Simulation summary

non-crystalline Ta0.72Zr0.28Ox was studied in r²SCAN+rVV10 (remark: a learned potential made the glass; this method failed its lab check; its conductivities tend to be low), where its thermal conductivity at 300 K from Allen-Feldman theory equals 0.754 W/m·K and its thermal diffusivity (300 K) equals 0.329 mm²/s.

non-crystalline S0.85In0.1Ge0.05 was studied in r²SCAN+rVV10 (remark: a learned potential made the glass; this method failed its lab check; its conductivities tend to be low), where its thermal conductivity at 300 K from Allen-Feldman theory equals 0.170 W/m·K and its thermal diffusivity (300 K) equals 0.123 mm²/s.

non-crystalline Zn0.4Sn0.23Al0.21In0.16Ox was studied in r²SCAN+rVV10 (remark: a learned potential made the glass; this method failed its lab check; its conductivities tend to be low), where its thermal conductivity at 300 K from Allen-Feldman theory equals 0.802 W/m·K and its thermal diffusivity (300 K) equals 0.310 mm²/s.

non-crystalline Hf0.37Al0.33La0.3Ox was studied in r²SCAN+rVV10 (remark: a learned potential made the glass; this method failed its lab check; its conductivities tend to be low), where its thermal conductivity at 300 K from Allen-Feldman theory equals 0.765 W/m·K and its thermal diffusivity (300 K) equals 0.331 mm²/s.

non-crystalline silicon aluminum lanthanum oxynitride (Si0.41Al0.3La0.29O0.999N0.47) was studied in r²SCAN+rVV10 (remark: a learned potential made the glass; this method failed its lab check; its conductivities tend to be low), where its thermal conductivity at 300 K from Allen-Feldman theory equals 0.797 W/m·K and its thermal diffusivity (300 K) equals 0.391 mm²/s.

Within r²SCAN+rVV10, non-crystalline Zn0.79Ga0.21Ox (remark: a learned potential made the glass; this method failed its lab check; its conductivities tend to be low) is found to have a thermal conductivity at 300 K from Allen-Feldman theory of 0.743 W/m·K and a thermal diffusivity (300 K) of 0.282 mm²/s.

non-crystalline Se0.76Sb0.24 was studied in r²SCAN+rVV10 (remark: a learned potential made the glass; this method failed its lab check; its conductivities tend to be low), where its thermal conductivity at 300 K from Allen-Feldman theory equals 0.142 W/m·K and its thermal diffusivity (300 K) equals 0.109 mm²/s.

Within r²SCAN+rVV10, non-crystalline Ta0.54Zr0.46Ox (remark: a learned potential made the glass; this method failed its lab check; its conductivities tend to be low) is found to have a thermal conductivity at 300 K from Allen-Feldman theory of 0.860 W/m·K and a thermal diffusivity (300 K) of 0.357 mm²/s.

Within r²SCAN+rVV10, non-crystalline SiBH (atomic ratio Si:B:H = 46:33:21, 2.183 g/cc) (remark: a learned potential made the glass; this method failed its lab check; its conductivities tend to be low) is found to have a thermal conductivity at 300 K from Allen-Feldman theory of 0.588 W/m·K and a thermal diffusivity (300 K) of 0.309 mm²/s.

non-crystalline Mg0.5Al0.4Si0.1Ox was studied in r²SCAN+rVV10 (remark: a learned potential made the glass; this method failed its lab check; its conductivities tend to be low), where its thermal conductivity at 300 K from Allen-Feldman theory equals 1.42 W/m·K and its thermal diffusivity (300 K) equals 0.572 mm²/s.

amorphous Si58N42 at 2.467 g/cm³ was studied in r²SCAN+rVV10 (remark: a learned potential made the glass; this method failed its lab check; its conductivities tend to be low), where its thermal conductivity at 300 K from Allen-Feldman theory equals 0.936 W/m·K and its thermal diffusivity (300 K) equals 0.530 mm²/s.

non-crystalline Te0.53As0.35Sb0.12 was studied in r²SCAN+rVV10 (remark: a learned potential made the glass; this method failed its lab check; its conductivities tend to be low), where its thermal conductivity at 300 K from Allen-Feldman theory equals 0.137 W/m·K and its thermal diffusivity (300 K) equals 0.112 mm²/s.